Calculated properties

formula, space group, case, method, remark, result
Ta2HfC3, "P-3m1, No. 164", "neutral Ta vacancy, relative to the pure elements, supercell of 24 atoms", WC, doubtful: it includes the strain energy of another functional's geometry, energy of formation 6.03 eV
AgAu2Pt3, "Amm2, No. 38", -, PET-OMAD-S (machine-learned potential), -, lowest zone-center optical phonon frequency (negative if imaginary) 47.04 cm^-1